{"compound": "In₄Au₃La", "space_group": "P4/mmm, #123", "method": "HSE06", "density of states N(E) averaged over approximately E_F ± 0.4 eV [states/eV per atom]": 0.362}
{"compound": "In₃CuNi", "space_group": "P3m1, #156", "system": "Ge substituting for In (Ge_In) (next to 3 Cu, 6 In and 2 Ni), 1 in 18", "method": "PBEsol", "remark": "doubtful", "density of states N(E) averaged over approximately E_F ± 0.4 eV [states/eV per atom]": 0.284}
{"compound": "ZrSn₄GeS₁₂", "space_group": "C2/m, #12", "method": "rev-vdW-DF2", "density of states N(E) averaged over approximately E_F ± 0.4 eV [states/eV per atom]": 0.234, "ΔE_mix vs. P3̄m1 Sn₂GeS₆ and P3̄m1 Sn₂ZrS₆ [meV/atom]": 25.83}
{"compound": "BiSn₂In₉", "space_group": "P4/mmm, #123", "system": "neutral In vacancy (V_In) (site 1 of 4), 24-atom cell", "method": "HSE06", "density of states N(E) averaged over approximately E_F ± 0.4 eV [states/eV per atom]": 0.490}
{"compound": "Pd₉Nb₂Sb", "space_group": "P4/mmm, #123", "system": "neutral Sb antisite on the Pd site (Sb_Pd) (site 1 of 4), 24-atom cell", "method": "r2SCAN", "density of states N(E) averaged over approximately E_F ± 0.4 eV [states/eV per atom]": 0.631}
{"compound": "ZrNi2Si2", "space_group": "I4/mmm", "system": "V substituting for Si, 1 in 10", "method": "r2SCAN", "density of states N(E) averaged over approximately E_F ± 0.4 eV [states/eV per atom]": 0.617}
{"compound": "NiTi₂", "space_group": "Fd3̄m, #227", "method": "r2SCAN+rVV10", "density of states N(E) averaged over approximately E_F ± 0.4 eV [states/eV per atom]": 1.222}
{"compound": "Sn₂CoRhBa", "space_group": "P4/nmm, #129", "method": "r2SCAN+rVV10", "density of states N(E) averaged over approximately E_F ± 0.4 eV [states/eV per atom]": 0.832}
{"compound": "AuPt₄Sc", "space_group": "F4̄3m, #216", "method": "r2SCAN+rVV10", "density of states N(E) averaged over approximately E_F ± 0.4 eV [states/eV per atom]": 0.536}
{"compound": "FeHgC₄N₄S₄", "space_group": "I4̄, #82", "system": "neutral C antisite on the N site (C_N), 28-atom cell", "method": "PBEsol", "density of states N(E) averaged over approximately E_F ± 0.4 eV [states/eV per atom]": 0.191, "spin polarisation of the electronic states near the Fermi level [%]": -90.02, "total magnetic moment per cell [μB]": 9, "highest spin moment of any atom [μB]": 3.221}
{"compound": "IrGe2", "space_group": "Fm-3m", "system": "neutral Ir vacancy, 24-atom cell", "method": "mBEEF", "density of states N(E) averaged over approximately E_F ± 0.4 eV [states/eV per atom]": 0.443}
{"compound": "GdSnO", "space_group": "P4/nmm", "system": "neutral Gd vacancy, 24-atom cell", "method": "r2SCAN", "remark": "doubtful", "density of states N(E) averaged over approximately E_F ± 0.4 eV [states/eV per atom]": 0.294}
{"compound": "TiHf₂C₃", "space_group": "P3̄m1, #164", "system": "neutral Hf vacancy (V_Hf) (site 2 of 2), 48-atom cell", "method": "r2SCAN+rVV10", "density of states N(E) averaged over approximately E_F ± 0.4 eV [states/eV per atom]": 0.240}
{"compound": "RuMgSi₄", "space_group": "Fmmm, #69", "method": "PBEsol", "remark": "doubtful: it relaxed to a cell whose proportions differ from the given one's by over 8%", "density of states N(E) averaged over approximately E_F ± 0.4 eV [states/eV per atom]": 0.159}
{"compound": "AlTi₃C", "space_group": "R3̄m, #166", "system": "Br substituting for C (Br_C), 1 in 7", "method": "HSE06", "density of states N(E) averaged over approximately E_F ± 0.4 eV [states/eV per atom]": 0.537}
{"compound": "Mo₃NbS₃Se₅", "space_group": "Cm, #8", "system": "Te substituting for Se (Te_Se) (site 3 of 5), 1 in 10", "method": "r2SCAN+D3(BJ)+SOC", "density of states N(E) averaged over approximately E_F ± 0.4 eV [states/eV per atom]": 0.324}